DFT results

We ran DFT (r2SCAN) on SrYAuSe2S in Cmcm and found that its energy above hull is 73 meV/atom, its cohesive energy is 4.62 eV/atom, its density is 6.40 g/cm³ and its formation energy with spin-orbit coupling is -1.724 eV/atom.
When Ca2Pd5Cu5 in Pmmm is calculated with DFT (r2SCAN), the electrons per atom (filled shells, Pd 4d) is 9.6, the band centre from the Fermi level (filled shells, Pd 4d) is -2.68 eV, the electrons per atom (filled shells, Cu 3d) is 9.8 and the band centre from the Fermi level (filled shells, Cu 3d) is -2.54 eV.
We ran DFT (r2SCAN) on Ta2Ir2SnGe in Pm and found that its nearest neighbours (Ta–Ir) is 2.56 Å, its nearest neighbours (Ir–Ge) is 2.58 Å and its nearest neighbours (Ir–Sn) is 2.64 Å.
We ran DFT (r2SCAN) on HfZrGa2 in I-4m2 and found that its formation energy is -0.7 eV/atom.
When Sr2PtAs3 in Fmmm is calculated with r²SCAN+rVV10, the mean interband ε2 from 800 to 2500 nm is 13.
When ZnNiScO4 in C2/c is calculated with r²SCAN+U, the net magnetic moment is 0.0 μB/atom.
We ran DFT (r2SCAN) on Zr5Ge2Te2 in Cmce and found that its states at Fermi level with spin-orbit coupling is 0.39 per eV per atom.
When Ni4Ge3Te in Pmm2 is calculated with DFT (r2SCAN), the reflectance (450 nm) is 42 %, the reflectance (550 nm) is 55 %, the reflectance (633 nm) is 61 % and the reflectance (650 nm) is 61 %.
When BaHf2F11 in Ibam is calculated with DFT (r2SCAN), the mean Bader charge (Ba) is 1.79 e, the mean Bader charge (Hf) is 2.94 e and the mean Bader charge (F) is -0.70 e.
We ran GW (G0W0@r²SCAN) on MgP2 in Pna21 and found that its calculated band gap is 2.3 eV.
We ran r²SCAN+rVV10 on La3Y2Se6 in R-3m and found that its unscreened plasma energy of free electrons is 2.98 eV, its least unscreened plasma energy over polarisations is 0.26 eV, its lowest plasmon is 1.54 eV, its width of clear window above plasmon is 0.00 eV, its sunlight absorbed by an opaque piece is 60 % and its daylight through a 10 nm film is 73 %.
When TlGa2Cl8 in C2/m is calculated with r²SCAN+rVV10, the electrons per atom (filled shells, Cl 3p) is 5.3 and the band centre from the valence band top (filled shells, Cl 3p) is -2.47 eV.
We ran DFT (r2SCAN) on Sr2PdAlO6 in I4/m and found that its interband ε2 (3 eV) is 6.6 and its interband ε2 (5 eV) is 4.7.
When BaSn2Cl6 in C2/m is calculated with r²SCAN+rVV10, the mean Bader charge (Ba) is 1.65 e, the mean Bader charge (Sn) is 1.30 e and the mean Bader charge (Cl) is -0.71 e.
We ran DFT (r2SCAN) on BaCaRh2In4 in Amm2 and found that its formation energy is -0.6 eV/atom.
We ran DFT (r2SCAN) on MgCo6As3P in P-6m2 and found that its nearest neighbours (Co–P) is 2.27 Å, its nearest neighbours (Co–As) is 2.28 Å and its nearest neighbours (Mg–As) is 2.75 Å.
We ran DFT (r2SCAN) on SrAg2ZnAl in Imm2 and found that its field gradient Vzz (Sr) is -1.40 ×10²¹ V/m², its field gradient's asymmetry (Sr) is 0.59, its quadrupole coupling size (Sr) is 10.3 MHz, its highest NQR line (Sr) is 1.67 MHz, its field gradient Vzz (Zn) is 2.59 ×10²¹ V/m² and its field gradient's asymmetry (Zn) is 0.14.
We ran DFT (r2SCAN) on ScPt6Sb in P4/mmm and found that its quadrupole coupling size (Sb) is 42.0 MHz and its highest NQR line (Sb) is 12.6 MHz.
We ran r²SCAN+rVV10 on Rb2CeBiSe4 in P2/m and found that its volume is 32 Å³/atom.
When Fr2LaAgBr6 in Fm-3m is calculated with r²SCAN+rVV10, the electrons per atom (filled shells, Ag 4d) is 9.9, the band centre from the valence band top (filled shells, Ag 4d) is -1.93 eV, the electrons per atom (filled shells, La 5d) is 1.7, the electrons per atom (filled shells, La 4f) is 0.2, the band centre from the valence band top (filled shells, La 4f) is -1.33 eV and the electrons per atom (filled shells, Br 4p) is 5.5.
When Y4PtZn2Al in R-3m is calculated with DFT (r2SCAN), the electrons per atom (filled shells, Al 3p) is 2.6 and the band centre from the Fermi level (filled shells, Al 3p) is -1.99 eV.
When NZP-type BaZr4(PO4)6 is calculated with DFT (r2SCAN), the elastic constant (C15) is -2.6 GPa.
When HfZr2InC in P4/mmm is calculated with DFT (r2SCAN), the bulk modulus is 144 GPa.
When Y2CoIrAl4 in Amm2 is calculated with DFT (r2SCAN), the mean Bader basin volume (Y) is 15.9 Å³, the mean Bader basin volume (Co) is 28.1 Å³, the mean Bader basin volume (Ir) is 36.6 Å³ and the mean Bader basin volume (Al) is 12.6 Å³.